{"formula": "wurtzite CdS", "sg": "P6_3mc", "case": "H atom occupying a S lattice site", "xc": "HSE06", "nearest-neighbour H–Cd distance, charge state +1 [Å]": 1.94, "off-centre displacement of the H atom at charge +1 [Å]": 0.66}